Q: What does rev-vdW-DF2//r2SCAN+rVV10 give for the reaction Zr* + 4 F* + SiH4(g) → Zr vacancy + ZrHF3(g) + SiH3F(g) at a top Zr atom (originally bonded to 6 F) on glassy ZrF4 (simulation cell with a 1.39 nm² cross-section parallel to the surface) (remark: r2SCAN+rVV10 missed its lab check on which materials etch; one site of one small amorphous model)?
A: The overall reaction energy per removed atom is 3.49 eV.

Task: estimate the HSE06-D3(BJ)//r2SCAN+rVV10 result for the etch reaction 1/2 Cu2O(s) + HCl(g) + NH3(g) → CuCl(NH3)(g) + 0.5 H2O(g) of bulk solid Cu2O in Pn-3m (remark: only r2SCAN+rVV10 has a lab check's verdict).
Answer: overall reaction energy per removed atom -0.27 eV

Task: estimate the r2SCAN+rVV10 result for the reaction Zr* + 4 Htfac(g) → Zr vacancy holding 4 H + Zr(tfac)4(g) (tfac = trifluoroacetylacetonate) at a top Zr atom (originally bonded to 6 O) on m-ZrO2(-111), clean surface (simulation cell with a 1.33 nm² cross-section parallel to the surface) (remark: this method missed its lab check on which materials etch).
Answer: overall reaction energy per removed atom -2.75 eV

Q: What does ωB97M-V//r2SCAN+rVV10 give for the etch reaction MgO(s) + 2 Hdmae(g) → Mg(dmae)2(g) + H2O(g) (dmae = 2-dimethylaminoethoxide) of bulk solid MgO in Fm-3m (remark: only r2SCAN+rVV10 has a lab check's verdict)?
A: The overall reaction energy per removed atom is 1.77 eV.

Task: estimate the HSE06-D3(BJ)//r2SCAN+rVV10 result for the reaction Al* + 3 F* + 3 H2O(g) → Al vacancy + Al(OH)3(g) + 3 HF(g) at a top Al atom (originally bonded to 5 F) on α-AlF3(01-12) (CN = 5 site) (simulation cell with a 1.92 nm² cross-section parallel to the surface) (remark: r2SCAN+rVV10 missed its lab check on which materials etch).
Answer: overall reaction energy per removed atom 6.61 eV

Q: What does RPBE//r2SCAN+rVV10 give for the etch reaction 1/2 Y2O3(s) + 3 HCl(g) + 2 pyridine(g) → YCl3(py)2(g) + 1.5 H2O(g) (py = pyridine) of bulk solid Y2O3 in Ia-3 (remark: only r2SCAN+rVV10 has a lab check's verdict)?
A: The overall reaction energy per removed atom is -1.80 eV.

Task: estimate the rev-vdW-DF2//r2SCAN+rVV10 result for the reaction Mn* + 2 Cl* + CNCH3(g) → Mn vacancy + MnCl2(CNCH3)(g) at a top Mn atom (originally bonded to 5 Cl) on MnCl2(10-14) facet (simulation cell with a 1.58 nm² cross-section parallel to the surface) (remark: not checked against measurements).
Answer: overall reaction energy per removed atom 1.36 eV

Q: What does ωB97M-V//r2SCAN+rVV10 give for the etch reaction CuCl(s) + TMEDA(g) → CuCl(TMEDA)(g) (TMEDA = tetramethylethylenediamine) of bulk CuCl in F-43m (remark: only r2SCAN+rVV10 has a lab check's verdict)?
A: The overall reaction energy per removed atom is 0.27 eV.

Task: estimate the rev-vdW-DF2//r2SCAN+rVV10 result for the reaction Hf* + 4 F* + 2 H2(g) → HfH2F2(g) + 2 HF(g) at the added Hf atom (originally bonded to 6 F) on (100) surface of HfF4 with one extra HfF4 unit (simulation cell with a 1.52 nm² cross-section parallel to the surface) (remark: r2SCAN+rVV10 missed its lab check on which materials etch).
Answer: overall reaction energy per removed atom 5.76 eV

Task: estimate the RPBE//r2SCAN+rVV10 result for the reaction La* + 3 Cl* + NMe3(g) → La vacancy + LaCl3(NMe3)(g) at a top La atom (originally bonded to 8 Cl) on LaCl3(10-10) facet (simulation cell with a 1.96 nm² cross-section parallel to the surface) (remark: not checked against measurements).
Answer: overall reaction energy per removed atom 1.27 eV

Task: estimate the rev-vdW-DF2//r2SCAN+rVV10 result for the reaction Ga* + 3 F* + 3 HNMe2(g) → Ga(NMe2)3(g) + 3 HF(g) at the added Ga atom (originally bonded to 6 F) on (01-12) surface of GaF3 with one extra GaF3 unit (simulation cell with a 2.01 nm² cross-section parallel to the surface) (remark: r2SCAN+rVV10 missed its lab check on which materials etch).
Answer: overall reaction energy per removed atom 3.53 eV

Q: What does ωB97M-V//r2SCAN+rVV10 give for the reaction Li* + F* + 2 N2H4(g) → Li vacancy + LiF(N2H4)2(g) at a top Li atom (originally bonded to 5 F) on LiF(100) (1.18 nm² cell) (remark: not checked against measurements)?
A: The overall reaction energy per removed atom is 2.17 eV.

Q: What does rev-vdW-DF2//r2SCAN+rVV10 give for the reaction Sn* + 4 F* + 4 Si(CH3)3(OCH3)(g) → Sn vacancy + Sn(OCH3)4(g) + 4 SiF(CH3)3(g) at a top Sn atom (originally bonded to 6 F) on SnF4(001) (1.65 nm² cell) (remark: r2SCAN+rVV10 missed its lab check on which materials etch)?
A: The overall reaction energy per removed atom is 2.37 eV.

Q: What does HSE06-D3(BJ)//r2SCAN+rVV10 give for the reaction Zn* + 2 F* + 2 H(Me2amd)(g) → Zn(Me2amd)2(g) + 2 HF(g) (Me2amd = N,N'-dimethylacetamidinate) at the added Zn atom (originally bonded to 5 F) on ZnF2(110) with one added ZnF2 unit (1.65 nm² cell) (remark: r2SCAN+rVV10 missed its lab check on which materials etch)?
A: The overall reaction energy per removed atom is 2.02 eV.